zinc blende BN, Be_B–Mg_B complex, charge -1, spin 1/2, about Cs symmetry, nucleus: N with 3 B at 1.50 to 1.52 Å and 1 Mg at 1.85 Å, 2.96 Å from the atom with the most spin by PBEsol on HSE06 geometries → isotropic ¹⁴N hfcc 1.26 MHz, ¹⁴N anisotropic hyperfine constant b (A∥ = a + 2b) 2.65 MHz, ¹⁴N nuclear quadrupole coupling constant -2.77 MHz, atomic spin population (Voronoi partitioning) 0.044 electrons
wurtzite AlN in P63mc, Ga_Al–V_N complex, charge 0, spin 1/2, about C1 symmetry, nucleus: N with 3 Al at 1.86 to 1.88 Å and 1 Ga at 1.97 Å, 1.97 Å from the atom with the most spin by DD-PBE0 on HSE06 geometries → isotropic ¹⁴N hfcc 18.7 MHz, ¹⁴N anisotropic hyperfine constant b (A∥ = a + 2b) 2.36 MHz, ¹⁴N nuclear quadrupole coupling constant 1.05 MHz, atomic spin population (Voronoi partitioning) 0.050 electrons
β-Si3N4, B_Si–Mg_Si complex, charge 0, spin 1/2, about C1 symmetry, nucleus: N with 1 N at 1.44 Å and 3 Si at 1.88 to 2.03 Å, 1.44 Å from the atom with the most spin by DD-PBE0 on HSE06 geometries → isotropic ¹⁴N hfcc -2.84 MHz, ¹⁴N anisotropic hyperfine constant b (A∥ = a + 2b) 3.35 MHz, ¹⁴N nuclear quadrupole coupling constant 3.94 MHz, atomic spin population (Voronoi partitioning) 0.051 electrons
α-GaN, point defect Re_Ga, charge +1, spin 1/2, about Cs symmetry, nucleus: N with 1 Re at 1.93 Å and 3 Ga at 1.98 to 2.00 Å, 1.93 Å from the atom with the most spin, mean of 2 alike by PBEsol on HSE06 geometries → isotropic ¹⁴N hfcc -1.76 MHz, ¹⁴N anisotropic hyperfine constant b (A∥ = a + 2b) 2.45 MHz, atomic spin population (Voronoi partitioning) 0.055 electrons